According to ωB97X-D3(BJ), the product complex of the gas-phase reaction Al(CH3CH(CH3)O)(CH3)2 + Si(OH)(OSiH3)3 → Al(CH3)2(OH) + Si(OSiH3)3(OCH(CH3)2) (singlet; second reactant: a molecular model of a lone silanol; surface modeled: silica) has an entropy relative to the separated reactants at 298 K and 1 bar of -254.4 J/(mol K) and a net charge of the first reactant fragment from Hirshfeld population analysis of 0.10 e. At the ωB97X-D3(BJ) level, the gas-phase MoO₂Cl₂ + Si₂H₆ ligand-exchange product complex before dissociation into MoH(O)₂Cl and SiH₃SiH₂Cl (S = 0) shows an entropy relative to the separated reactants at 298 K and 1 bar of -144.4 J/(mol K) and a net charge of the first reactant fragment from Hirshfeld population analysis of -0.05 e. At the ωB97X-D3(BJ) level, the product complex of the gas-phase reaction Hf(N(CH3)2)3Cp + C6H5OH → Hf(OC6H5)(N(CH3)2)2Cp + HN(CH3)2 (singlet; second reactant: a molecular model of a phenolic hydroxyl; surface modeled: an oxidised carbon mask, or a resist) shows an entropy relative to the separated reactants at 298 K and 1 bar of -212.4 J/(mol K) and a net charge of the first reactant fragment from Hirshfeld population analysis of 0.18 e. At the ωB97X-D3(BJ) level, the reactant complex of the gas-phase reaction Si(CH3)2(N(CH3)2)2 + B(OH)(OSiH3)2 → Si(CH3)2(N(CH3)2)(OB(OSiH3)2) + HN(CH3)2 (singlet; second reactant: a molecular model of boron's hydroxyl; surface modeled: silica) shows an entropy relative to the separated reactants at 298 K and 1 bar of -179.9 J/(mol K) and a net charge of the first reactant fragment from Hirshfeld population analysis of 0.14 e. According to ωB97X-D3(BJ), the reactant complex of the gas-phase oxygen transfer RhCl(CO)2 + N2O → RhOCl(CO)2 + N2 (singlet) has an entropy relative to the separated reactants at 298 K and 1 bar of -145.7 J/(mol K), a Rh···N separation in the additional bonding contact between the reactants of 2.12 Å, a Rh-N Mayer bond order (extra bond between the reactants) of 0.22 and a net charge of the first reactant fragment from Hirshfeld population analysis of -0.14 e. At the ωB97X-D3(BJ) level, the product complex of the gas-phase protolysis Al(N(CH3)2)3 + HI → Al(N(CH3)2)2I + HN(CH3)2 (singlet) shows an entropy relative to the separated reactants at 298 K and 1 bar of -137.4 J/(mol K) and a net charge of the first reactant fragment from Hirshfeld population analysis of 0.11 e. At the ωB97X-D3(BJ) level, the product complex of the gas-phase silylation Cu(Me-amd) + SiH4 → Cu(SiH3) + HMe-amd (singlet; HMe-amd: N,N'-dimethylacetamidine, Me-amd: N,N'-dimethylacetamidinate) shows an entropy relative to the separated reactants at 298 K and 1 bar of -136.8 J/(mol K) and a net charge of the first reactant fragment from Hirshfeld population analysis of 0.27 e. At the ωB97X-D3(BJ) (ωB97X-V for some structures) level, the gas-phase MoOF₄ + AlCl₃ ligand-exchange product complex before dissociation into MoOClF₃ and AlCl₂F (S = 0) shows an entropy relative to the separated reactants at 298 K and 1 bar of -168.7 J/(mol K). According to ωB97X-D3(BJ), the SiH₂Cl₂···SiH₂ reactant complex on the gas-phase insertion pathway to SiH₃SiHCl₂ (S = 0) has an entropy relative to the separated reactants at 298 K and 1 bar of -136.1 J/(mol K), a Cl···Si separation in the additional bonding contact between the reactants of 2.49 Å, a Cl-Si Mayer bond order (extra bond between the reactants) of 0.42 and a net charge of the first reactant fragment from Hirshfeld population analysis of 0.17 e. According to ωB97X-D3(BJ), the MoHCl₄···SiCl(NH₂)₃ product complex formed from MoCl₅ and SiH(NH₂)₃ in the gas phase (doublet; second reactant: a molecular model of a hydride on nitride; surface modeled: silicon nitride) has an entropy relative to the separated reactants at 298 K and 1 bar of -180.3 J/(mol K), a Mo···N separation in the additional bonding contact between the reactants of 2.33 Å, a Mo-N Mayer bond order (extra bond between the reactants) of 0.43, a net charge of the first reactant fragment from Hirshfeld population analysis of -0.26 e and a total spin population on the atoms of the first reactant of 1.01. At the ωB97X-D3(BJ) level, the reactant complex of the gas-phase reaction Al(CH3CH(CH3)O)(CH3)2 + HOSiH2OSiH2OH → Al(OSiH2OSiH2OH)(CH3)2 + CH3CH(CH3)OH (singlet; second reactant: a molecular model of a pair of neighbouring silanols; surface modeled: silica) shows an entropy relative to the separated reactants at 298 K and 1 bar of -221.8 J/(mol K), an Al···O separation in the additional bonding contact between the reactants of 1.98 Å, an Al-O Mayer bond order (extra bond between the reactants) of 0.48 and a net charge of the first reactant fragment from Hirshfeld population analysis of -0.12 e. At the ωB97X-D3(BJ) level, the entrance-channel complex of the gas-phase CoCl₂ + HI → CoClI + HCl protolysis (S = 3/2) shows an entropy relative to the separated reactants at 298 K and 1 bar of -102.8 J/(mol K), a net charge of the first reactant fragment from Hirshfeld population analysis of -0.27 e and a total spin population on the atoms of the first reactant of 2.92. According to ωB97X-D3(BJ), an intermediate in the addition reaction MoO₂F₂ + HCHO → Mo(HCOO)(OH)F₂ in the gas phase (singlet, whose only reacting bonds are the old H-C and the new C-O) has an entropy relative to the separated reactants at 298 K and 1 bar of -170.9 J/(mol K), a Mo···O separation in the additional bonding contact between the reactants of 1.91 Å, a Mo-O Mayer bond order (extra bond between the reactants) of 0.99 and a net charge of the first reactant fragment from Hirshfeld population analysis of 0.08 e. At the ωB97X-D3(BJ) level, the entrance-channel complex of the gas-phase PtCl₂(CO) + SiH₂Cl₂ → PtH(SiHCl₂)Cl₂(CO) oxidative addition (S = 0) shows an entropy relative to the separated reactants at 298 K and 1 bar of -166.4 J/(mol K), a Pt···Cl separation in the additional bonding contact between the reactants of 2.39 Å, a Pt-Cl Mayer bond order (extra bond between the reactants) of 0.42, a Cl···Si separation in the additional bonding contact between the reactants of 2.96 Å, a Cl-Si Mayer bond order (extra bond between the reactants) of 0.17 and a net charge of the first reactant fragment from Hirshfeld population analysis of -0.14 e. According to ωB97X-D3(BJ), the reactant-side complex along the gas-phase reaction path from MoOF₄ + Si(OOH)(OSiH₃)₃ to MoO(OOSi(OSiH₃)₃)F₃ + HF (singlet; second reactant: a molecular model of a hydroperoxide; surface modeled: silica) has an entropy relative to the separated reactants at 298 K and 1 bar of -192.7 J/(mol K), a Mo···O separation in the additional bonding contact between the reactants of 2.39 Å, a Mo-O Mayer bond order (extra bond between the reactants) of 0.24 and a net charge of the first reactant fragment from Hirshfeld population analysis of -0.04 e. At the ωB97X-D3(BJ) level, the reactant complex of the gas-phase reaction Mo(MeCp)(CO)(NO) + SiH3OH → MoH(OSiH3)(MeCp)(CO)(NO) (singlet; second reactant: a molecular model of a lone silanol, in its smallest model; surface modeled: silica) shows an entropy relative to the separated reactants at 298 K and 1 bar of -184.2 J/(mol K), a Mo···Si separation in the additional bonding contact between the reactants of 2.48 Å, a Mo-Si Mayer bond order (extra bond between the reactants) of 0.76, a Mo···H separation in the additional bonding contact between the reactants of 1.73 Å, a Mo-H Mayer bond order (extra bond between the reactants) of 0.60 and a net charge of the first reactant fragment from Hirshfeld population analysis of 0.15 e.